4H-silicon carbide [P63mc], Si-site B, 4H polytype, hexagonal (h) Si site, charge -1, no free-carrier scattering, 1e20 defects/cm³, 300 K, relaxation-time approximation | PBEsol (partly with r²SCAN force constants) + T-matrix and Boltzmann transport (remark: the same calculation in r2SCAN missed its lab check on dopants that give free carriers; the defect's scattering is probably a little low) | frequency below which phonons contribute 50% of κL 4.3 THz | phonon mean free path at 50% cumulative thermal conductivity 1000 nm